bare W(110) against amorphous Si₃N₄ having 4.3 NH₂ and 4.3 NH sites per nm², initial uptake of tetrakis(tert-butoxo)hafnium after the inhibitor trimethoxy(propyl)silane (100 Pa; a layer with a one-molecule gap in each cell wherever it stays), 10 Pa precursor partial pressure; transition-state theory on rev-vdW-DF2//r2SCAN+rVV10 (no better than guessing on published processes) (remark: this method missed its lab check on sticking probabilities; first steps on ideal surfaces, not a film's selectivity; one patch of a glass that a learned potential made; the slab has a lower form; this approach missed its lab check on selectivity); log10 of the uptake rate on W(110) over that on Si3N4 (150 °C): -1.7